DFT results

NaAu2Tl [Pmma] / r2SCAN / bulk resistivity at room temperature 25.0 μΩ-cm
rhombohedral sodium lithium aluminum fluoride Na11LiAl4F24 [#148], (10-11) surface plane / r2SCAN / specific surface energy 0.59 J/m²
monoclinic TaMn2ZnON3 [#8], temperature: 300 / HSE06 (remark: without scattering by spins) / largest principal value of the lattice thermal conductivity tensor at 300 K (HSE06, phonon BTE) 15.33 W/m·K / mean lattice contribution to the thermal conductivity at 300 K with all elements monoisotopic (Boltzmann equation, HSE06) 12.53 W/m·K / 300 K lattice thermal conductivity (LTC) along a from the Peierls–Boltzmann equation using HSE06 10.55 W/m·K / b-axis lattice thermal conductivity at 300 K (HSE06, phonon BTE) 15.33 W/m·K / c-axis κl at T = 300 K obtained by solving the BTE at the HSE06 level 10.44 W/m·K
orthorhombic aluminum titanium oxide Al2TiO5 [#58] / r2SCAN / electronic part of the relative permittivity (εel) 3.59 / min ω_opt(Γ) 54 cm^-1 / max. Gamma-point phonon frequency (incl. LO/TO splitting) 1013 cm^-1 / ω_min of the polar optical modes 112 cm^-1 / zero-frequency birefringence 5.41
tetragonal RuAl3 intermetallic [#139] / r2SCAN / total magnetic moment per atom 0.00 Bohr magnetons per atom
hexagonal cesium chloride CsCl3 [#194] / the Bethe-Salpeter equation (on r²SCAN's bands) / BSE-calculated electron–hole binding energy of the lowest-lying spin-singlet exciton 1.839 eV / exciton singlet–triplet splitting 562.5 meV / oscillator strength f of the lowest-energy bright exciton, maximized over light polarization 40.7 per nm³ / total oscillator strength per unit volume of the lowest-energy bright exciton 13.58 per nm³ / splitting between the lowest singlet and the first non-dark singlet 1081 meV / E(first bright exciton) − E(S1) 1141 meV
orthorhombic BaGe2O5 [#64], (001) surface plane / r2SCAN / specific surface energy 0.36 J/m²
tetragonal AlNaK2H2F4 [#139] / G0W0 with the Bethe-Salpeter equation (from r²SCAN) (remark: estimated for the indirect exciton, with the direct one at 8.63 eV) / theoretical G0W0+BSE optical gap 8.44 eV